First-principles data

pseudomorphic Ag on Au(110), 1 monolayer by r2SCAN+rVV10 -> electronic work function (EWF) 4.25 eV, d_min(first layer–Au_sub) 2.81 Å, Bader atomic charge averaged over the first layer 0.18 e, unsigned Hirshfeld spin moment per atom in the outermost layer 0.00 μB, top-layer d-band center, εd − EF -4.15 eV
Al₂O₃ (amorphous) on Ga₂O₃(2̄01) (β phase), O atom (bonded to 3 Al at 1.78 to 1.84 Å; 4.6 Å from the defect's centre; 3.6 Å into the amorphous Al2O3 from the interface) at an O vacancy (charge +2; 5.4 Å into the amorphous Al2O3 from the interface) in a stack by r2SCAN ΔSCF on HSE06 geometries (remark: atoms' shifts narrowly missed their lab check; one small model of the interface; the glass has partly ordered; includes a wider rearrangement of the stack; atoms move off their sites) -> defect-induced shift in the O 1s binding energy of the same atom 1.38 eV